First-principles data

Zr6FeZn2 [P-62m, No. 189] was studied in DFT (r2SCAN), where its interband ε2 at 0.5 eV equals 96, its interband ε2 at 0.75 eV equals 62, its interband ε2 at 1 eV equals 42, its interband ε2 at 1.25 eV equals 29, its interband ε2 at 1.5 eV equals 25 and its interband ε2 at 2 eV equals 21.
Within DFT (r2SCAN), Sc2As [P-62m] is found to have a saturation magnetization of 0.20 T and a degree of spin polarisation at the Fermi energy of 13 %.
KCoSbF6 [P3] was studied in hybrid DFT (HSE06), where its magnitude of the largest Co magnetic moment within atomic spheres equals 2.62 Bohr magnetons.
Within DFT (r2SCAN), Sr5Ag2Sn [I4/mcm, No. 140] is found to have a maximum ρλ over the transport axes of 52.5 ×10⁻¹⁶ Ω m².
Y4ScTe5 [I4/m, No. 87] was studied in r2SCAN+rVV10, where its energy width ΔE of the hyperbolic window equals 0.00 eV and its absorptive part ε2 of the interband dielectric function averaged from 800 to 2500 nm equals 7.7.
Within DFT (r2SCAN), PuAsOSe2 [Pccm, No. 49] is found to have a N_6d(EF) of Pu in states/(eV·Pu atom) of 0.057, a N_5f(EF) of Pu in states/(eV·Pu atom) of 1.74, a N_4s(EF) of As in states/(eV·As atom) of 0.014, a N_4p(EF) of As in states/(eV·As atom) of 0.33, a N_2p(EF) of O in states/(eV·O atom) of 0.064 and a N_4p(EF) of Se in states/(eV·Se atom) of 0.11.
Within hybrid DFT (HSE06), Cs2Sc2TiS6 [C2/m, No. 12] is found to have a computed min. direct gap of 2.29 eV and a computed SOC-corrected band gap of 1.94 eV.
Within r2SCAN+rVV10, Ba2SbI [R-3m, No. 166] is found to have an energy separation between the two highest valence bands of 0.00 eV.
Within DFT (r2SCAN), Hf3NiIr2Zn2Al [Amm2, No. 38] is found to have a N_5d(EF) of Hf in states/(eV·Hf atom) of 0.74, a N_3d(EF) of Ni in states/(eV·Ni atom) of 0.41, a N_5d(EF) of Ir in states/(eV·Ir atom) of 0.33, a N_3d(EF) of Zn in states/(eV·Zn atom) of 0.012 and a N_3p(EF) of Al in states/(eV·Al atom) of 0.43.
Sr2BiCuO6 [C2/m, No. 12] was studied in DFT (r2SCAN), where its B0 equals 103 GPa.
Ge2SeI2 [R-3m, No. 166] was studied in r2SCAN+rVV10, where its conduction-band effective mass equals 0.31 m_e.
Within r2SCAN+rVV10, C20H22N4O6S2 [P-1, No. 2] is found to have a computed min. direct gap of 1.78 eV.